First-principles data

Formula & Space group & Functional & Remark & Alloy formation enthalpy from the F-43m parent compounds HfPtNiZn and ZrPtNiZn [meV atom⁻¹] \\
\hline
HfZr2Pt3Ni3Zn3 & Imm2, no. 44 & r2SCAN+rVV10 & doubtful: the cell and its end members may not have kept one structure & 0.078 \\